substitutional Hf on the Ta site in amorphous Ta39Al14N47, averaged over sites
functional: RPBE on r²SCAN geometries
remark: not checked against measurements; a learned potential made the glass; sites were chosen for an easy hop of the host's atom
binding energy of the solute–V_Ta pair at neighbouring sites (positive = bound): 0.12 eV
vacancy-mediated migration barrier into an adjacent Ta vacancy: 1.05 eV
Ea(vacancy hop) − Ea(Ta self-hop), from barrier difference minus vacancy binding: -0.51 eV

bare (10-10) β-Si3N4, Cl atom (in Cl2Si; bonded to Si; one of 2 alike) of reacted SiCl4 (split into Cl2Si (on N) and 2 × Cl (on Si)), areal coverage of 0.76 per square nanometer
functional: PBEsol ΔSCF on r²SCAN+rVV10 geometries
remark: its lab check passed, but had no case like this; other products may be lower
Cl 2p3/2 binding energy (referenced to the vacuum level of the adsorbate-free surface, calibrated to one measured line): 205.66 eV

Cl/Ge(001)-(2×1), Cl-covered everywhere but the reaction site, reaction SnH4(g) → SnH3* + H* (dissociative adsorption) at the two atoms of one dimer (bare Ge and bare Ge), cell cross-section 2.56 nm² parallel to the surface
functional: r²SCAN+rVV10
remark: this method missed its lab check on barriers
Ea (relative to the adsorbed state): 0.21 eV
relative energy of the transition state (zero = separated reactants): -0.71 eV
reverse barrier: 1.44 eV

N(CH3)2* dissociation to CH3NCH2* + H* on the Ti5Si3(0001) surface exposing both Si and Ti
functional: harmonic transition-state theory on optB88-vdW//rev-vdW-DF2
remark: the same calculation in rev-vdW-DF2 missed its lab check on barriers; the program warned about an electronic state; the saddle has no imaginary mode on a rigid slab; the saddle is mainly another motion than the bond's breaking
log10 of the forward rate coefficient in s⁻¹ at 200 °C: 5.6
log10 of the forward rate coefficient in s⁻¹ at 300 °C: 6.8
log10 of the forward rate coefficient in s⁻¹ at 400 °C: 7.7
common logarithm of the rate constant of the back reaction in s⁻¹ per site, at 300 °C and unit coverages: -5.0

layered hexagonal (held flat) Zn0.67Mg0.33O with Si on 2.08% of the cation sites and compensating vacancies on 2.08% of the cation sites, stress-free, one quasi-random Zn30Mg16SiO48 cell
functional: r²SCAN+rVV10
unit-cell volume per cation site: 22.11 Å³
c/a axial ratio: 1.253

niobium(IV) carbide (Fm-3m, no. 225), O diffusing interstitially, lowest-energy state has O occupying a C site with that C displaced, partial pressures of H2O and H2 both 1 bar, assuming dilute solution and no compound
functional: r²SCAN+rVV10 + harmonic transition-state theory on rescaled r²SCAN geometries and vibrations
remark: not checked against measurements; the defect's cell may have distorted, which slightly raises its energy; reaching this path from the most stable site may cost more
log₁₀ of the permeability Φ (atoms m⁻¹ s⁻¹) at 100 °C: -46.2
log₁₀ of the permeability Φ (atoms m⁻¹ s⁻¹) at 400 °C: -16.5
log₁₀ of the permeability Φ (atoms m⁻¹ s⁻¹) at 800 °C: -2.6

GeF3-NH2 + OH⁻ reaction in water (Ge–N cleavage, cluster model of an oxidized Ge nitride surface), 3 extra explicit H2O, [etchant] = 1 M, associative pathway
functional: DLPNO-CCSD(T)/CBS//B3LYP-D4 plus ωB97M-V/SMD solvation
remark: this method missed its lab check; in ωB97M-V/SMD it lies below a neighboring minimum, so is no barrier from that side
G(TS2) − ΣG(isolated reactants) for the Ge–O bond-forming step at 25 °C: -55.3 kJ/mol

Ce-doped polar orthorhombic ZrO2 (Pca2₁) with Ce on 6.25% of cation sites, in-plane lattice fixed to the polar phase's (001) plane at +2% biaxial strain, most stable orientation of this phase, one Zr30Ce2O64 special quasirandom structure
functional: r²SCAN+rVV10
mean Ce charge state from Bader partitioning, positive for electron loss: 2.42 e
mean Zr charge state from Bader partitioning, positive for electron loss: 2.69 e
mean O charge state from Bader partitioning, positive for electron loss: -1.34 e